Simulation summary

Calculations on the reaction Hf(NMe2)4 → Hf(NMe2)3* + NMe2* (Hf(NMe2)4 = tetrakis(dimethylamido)hafnium) at a full inhibitor layer of butanal (bound by butanal → C4H7O* + ½ H2; 4.0 per nm²), less one molecule per cell, on bare W(110) (1.48 nm² cell, gas at 10 Pa) with transition-state theory on optB88-vdW//r²SCAN+rVV10 (remark: not checked against measurements; the product can fall back, so it assumes a further step that takes 1 s; with estimated vibrations) yield a log10 of the net rate per site in s⁻¹ at 150 °C, for this reaction in the absence of competing ones of -5.9, a log10 of the net rate per site in s⁻¹ at 250 °C, for this reaction in the absence of competing ones of -8.5 and a log10 of the net rate per site in s⁻¹ at 350 °C, for this reaction in the absence of competing ones of -10.3. With transition-state theory on rev-vdW-DF2//r²SCAN+rVV10, we obtain for the reaction Si2H6 → SiH2(SiH3)* + H* on amorphous Al2O3 with 7.2 OH/nm² (cell footprint 1.11 nm², gas pressure set to 10 Pa) (remark: this method missed its lab check on sticking probabilities; a lower path may exist; a product has no bond to the surface, and might desorb; includes a surface proton's move; one patch of a glass that a learned potential made; the product can fall back, so it assumes a further step that takes 1 s; the saddle may be that of another motion; the slab has a lower form; with estimated vibrations) a log10 of the net rate per site in s⁻¹ at 150 °C, for this reaction in the absence of competing ones of -10.8, a log10 of the net rate per site in s⁻¹ at 250 °C, for this reaction in the absence of competing ones of -11.2, a log10 of the net rate per site in s⁻¹ at 350 °C, for this reaction in the absence of competing ones of -11.5 and a log10 of the net rate per site in s⁻¹ at 450 °C, for this reaction in the absence of competing ones of -11.8. Calculations on the gas-phase dissociation Ni(CO)3(CNMe) → Ni(CO)2(CNMe) + CO (CNMe: methyl isocyanide) with PBE0-D3(BJ)//ωB97X-D3(BJ) (remark: not checked against measurements) yield a BDE at 0 K of 1.12 eV. Calculations on initially bare Ge(100), with buckled dimers (p(2×2)), after adsorbing 7.8 F per nm² (1.28 nm² cell) with rev-vdW-DF2//r²SCAN+rVV10 (remark: a rebuilt layer, which a real surface needn't reach; r2SCAN+rVV10 missed its lab check on level shifts) yield a shift of the vacuum level from the unmodified surface, relative to the potential deep in the slab of 1.97 eV. With B2GP-PLYP-D3(BJ)//ωB97X-D3(BJ), we obtain for gaseous GaCl3(CO) (name: carbonyltrichlorogallium) (remark: not checked against measurements) a VIE of 11.36 eV, an adiabatic ionization potential of 10.77 eV, a vertical EA of 0.05 eV, an EA (adiabatic) of 1.83 eV and a vertical detachment energy (VDE) of the anion of 2.98 eV. Calculations on the gas-phase reaction BiH2(SiH3) → BiH + SiH4 with ωB97M(2)//PBE0-D3(BJ) (remark: not checked against measurements; spin-orbit coupling is treated only roughly) yield a reaction enthalpy at 298 K of 38.5 kJ mol⁻¹. Calculations on the α-PbO2 phase of TiO2 with 1 magnesium in place of titanium and 1 oxygen vacancy per 16 formula units (relaxed to zero stress, lowest-energy configuration sampled) with DFT-LDA (remark: the same calculation in r2SCAN+rVV10 missed its lab check; these methods wrongly put other TiO2 phases below rutile; the α-PbO2-type cell's phonons weren't tested) yield an energy difference ΔE relative to the rutile structure of -0.5 meV per formula unit. With r2SCAN meta-GGA, we obtain for an O atom (neighbours Zn at 1.95 Å (which has 3 O), Zn at 1.95 Å (4 O), In at 2.17 Å (5 O), In at 2.29 Å (5 O); 3.07 Å from the defect) at an O vacancy holding one H (charge +1; as H on metal; the missing O was bonded to 4 Zn; nearest metals Zn at 1.9 Å, Zn at 2.1 Å, Zn at 2.4 Å, Zn at 2.8 Å and Zn at 2.9 Å) in amorphous oxide with a metal composition of In:Ga:Zn = 1:1:4 (remark: such values missed their lab check; a learned potential made the glass; the sign means little, as η is near 1) a ¹⁷O quadrupolar coupling constant C_Q of -1.07 MHz and a quadrupole asymmetry parameter η of 0.80. Calculations on the reaction Rh(acac)(CO)2* → Rh(CO)2* + acac* on Rh(111) precovered with 10.2 Si per nm² (1.57 nm² cell, acac: acetylacetonate) with RPBE//rev-vdW-DF2 yield an intrinsic activation energy of the surface step, from the adsorbed reactant of 0.32 eV and a transition-state energy referenced to the vapour-phase reactant of -1.27 eV. Calculations on a Sn atom (in C4H12N2Sn; bonded to 2 N, and to O of the surface) of the adsorbed product of the step O-Sn(NMe2)3* + H → O-Sn(NMe2)2* + HNMe2 (earlier: Sn(NMe2)4 binds at O-H and loses NMe2 as HNMe2) on OH-terminated α-cristobalite SiO2(101) bearing 4.9 single Si–OH groups per square nanometer (coverage 0.61 × 10¹⁴ cm⁻²) with r²SCAN+rVV10 (remark: the product may have lower forms) yield an internuclear distance of the tin-nitrogen bond of 2.14 Å, a d(Sn–O_surf) of 2.00 Å and a vertical offset Δz from the highest non-H atom of the pre-adsorption surface of 1.5 Å. With transition-state theory on r²SCAN-D4//PBE0-D3(BJ), we obtain for the gas-phase reaction VF4 + H2O → VF3(OH) + HF (remark: not checked against measurements; the saddle lies below the separated products; the barrier from the reactants' complex may be much higher) a log10 of the reaction frequency per molecule (s⁻¹) in 100 Pa of co-reactant at 200 °C of 1.2, a log10 of the reaction frequency per molecule (s⁻¹) in 100 Pa of co-reactant at 300 °C of 1.5 and a log10 of the reaction frequency per molecule (s⁻¹) in 100 Pa of co-reactant at 400 °C of 1.7. Calculations on an O atom (bonded to 3 Ga; 1.97 Å from the defect) at interstitial H (charge +1; as a hydroxyl; nearest metals Ga at 2.4 Å, Ga at 2.4 Å, Ga at 2.7 Å, Ga at 2.8 Å and Ga at 3.0 Å) in amorphous oxide of In and Ga in the atomic ratio 1:2 with LAK on r²SCAN geometries (remark: such values missed their lab check; a learned potential made the glass; includes a lasting rearrangement of the glass) yield a ¹⁷O quadrupolar coupling constant C_Q of 5.26 MHz. With LC-ωPBE-D3(BJ)/SMD//B3LYP-D4, we obtain for the aqueous cleavage of the Ge-O bond of Ge(OH)3-OGeH3 (a cluster model of GeO2) by H3PO4 (3 further explicit waters, etchant at 1 mol/L, associative path) (remark: this method missed its lab check) a ΔGPC relative to isolated reactants (T = 25 °C) of 18.7 kJ mol⁻¹. Calculations on the gas-phase dissociative ionization e⁻ + CHClBr2 → CHClBr⁺ + Br + 2 e⁻ with CCSD(T)//ωB97X-D3(BJ) yield a thermochemical onset at 0 K of 10.67 eV. Calculations on the gas-phase ion-pair formation e⁻ + MoH(CO) → Mo(CO)⁺ + H⁻ + e⁻ with PBE0-D3(BJ)//ωB97X-D3(BJ) (remark: not checked against measurements) yield a thermochemical onset at 0 K of 8.55 eV. With B3LYP-D4/C-PCM with no outer waters, we obtain for SbCl4(H2O)⁻ (aq) (distorted square-pyramidal geometry, singlet state) an O–H bond length for the most positively charged H of 0.971 Å, a zero-point energy correction of 70.0 kJ mol⁻¹ and an antimony coordination number (CN) of 5.